{"compound": "ordered Hf₀.₂₅Zr₀.₇₅Se₂", "space_group": "C222, no. 21", "method": "r2SCAN", "E_f [eV per atom]": -1.43}
{"compound": "MnFePtNi₅", "space_group": "Pmmm, no. 47", "method": "MACE-MPA-0 (machine-learned potential)", "bulk modulus B [GPa]": 202}